Computed values

Within PET-MAD-S 1.6 (machine-learned potential), substitutional tin on the indium site (Sn_In) (site 3 of 3) in In₃AlPAs₃ in P3m1, No. 156 (substituted fraction x = 1/12) is found to have a substitution energy E_sub of 0.74 eV. Within r²SCAN, substitutional germanium on the silicon site (Ge_Si) in HfVSi in P4/nmm, No. 129 (substituted fraction x = 1/8) is found to have a substitution energy E_sub of 0.25 eV. Zn substituting for Al (site 3 of 3) in GaAl3N4 in Pm (1 in 12) was studied in LDA (remark: doubtful: it includes the strain energy of another functional's geometry), where its substitution energy E_sub equals 4.68 eV. Within GGA-PBEsol, substitutional tungsten on the chromium site (W_Cr) in orthorhombic chromium monoboride (substituted fraction x = 1/12) is found to have a substitution energy E_sub of 0.54 eV. Substitutional indium on the silicon site (In_Si) (site 2 of 2) in LaSi₂NbO₈ in I4̄m2, No. 119 (substituted fraction x = 1/6) was studied in GGA-PBE (remark: doubtful: it includes the strain energy of another functional's geometry), where its substitution energy E_sub equals 6.70 eV. Substitutional cadmium on the gallium site (Cd_Ga) in FeCoGaAl in P4mm, No. 99 (substituted fraction x = 1/8) was studied in MACE-MPA-0 (machine-learned potential), where its substitution energy E_sub equals 1.87 eV. Within MACE-MPA-0 (machine-learned potential), Tl substituting for K in elpasolite Rb2KGaF6 in Fm-3m (1 in 4) is found to have a substitution energy E_sub of 2.43 eV. Cd substituting for Ga in In2GaAlO6 in R3 (1 in 4) was studied in MACE-MPA-0 (machine-learned potential), where its substitution energy E_sub equals 2.75 eV. Within rev-vdW-DF2, substitutional oxygen on the nitrogen site (O_N) (4-fold site) in AlBN₂ in Cm, No. 8 (substituted fraction x = 1/16) is found to have a substitution energy E_sub of -0.18 eV. Within r²SCAN, substitutional tin on the aluminum site (Sn_Al) in AlTaO₄ (aluminum tantalate) in I4₁md, No. 109 (substituted fraction x = 1/6) (remark: doubtful: it includes the strain energy of another functional's geometry) is found to have a substitution energy E_sub of 5.64 eV. Substitutional zinc on the aluminum site (Zn_Al) in Ga₂AlSb₃ in P3m1, No. 156 (substituted fraction x = 1/4) was studied in PBE+D3 (remark: doubtful: it includes the strain energy of another functional's geometry), where its substitution energy E_sub equals 0.47 eV. Within SevenNet-l3i5+D3(BJ) (machine-learned potential), substitutional chlorine on the selenium site (Cl_Se) (site 3 of 4) in TiSnSe₄ in P3m1, No. 156 (substituted fraction x = 1/16) is found to have a substitution energy E_sub of -0.88 eV.